First-principles data

tetragonal Ta₅Mn₄Ir [P4/mmm], -1.2% [110] uniaxial strain | HSE06 hybrid DFT | average DOS within approximately ±0.2 eV of the Fermi level 0.341 states/eV per atom
Au [P6/mmm] | rSCAN | average DOS within approximately ±0.2 eV of the Fermi level 0.261 states/eV per atom | mean carrier speed at the Fermi energy 15.01 10⁵ m/s
monoclinic Ga₃Al₂N₂Sb₃ [Cm] | DFT (PBEsol) | volume 19.9 Å3/atom
trigonal Au₂In₂Sn [P3m1] | PET-OMAD-S (machine-learned potential) | volume 23.6 Å3/atom